{"compound": "monoclinic ZrO2", "space_group": "P2_1/c", "system": "S_O, at the O site with 3 Zr neighbors (average distance 2.09 Å), spin moment 0 μB in the +6 charge state and 1 μB in the +5 charge state, with the +5 charge state in a metastable structure", "method": "HISS + one-dimensional multiphonon theory with HSE06 coupling", "remark": "it has rearranged away from the named sites; one charge is never the lowest (negative U); an unsure charge correction; from an extrapolated curve; near or past the s-wave limit, so it only shows fast capture; such values missed their lab check badly, and real capture can be far faster", "direct multiphonon electron capture cross-section at 300 K, charge state +6 [cm²]": 4.8e-14}